Tl2ScNpS4 in P2/m by r²SCAN+rVV10 → zz component of the Sc electric-field-gradient tensor in its principal axis system 0.91 ×10²¹ V/m², EFG asymmetry (Sc) 0.41, absolute value of eQV_zz/h at the scandium nucleus 4.84 MHz, highest Sc NQR frequency 1.02 MHz
BaRu(BO3)2 in R-3 by r2SCAN meta-GGA → zz component of the O electric-field-gradient tensor in its principal axis system 8.05 ×10²¹ V/m², EFG asymmetry (O) 0.67, absolute value of eQV_zz/h at the oxygen nucleus 4.98 MHz, highest O NQR frequency 1.39 MHz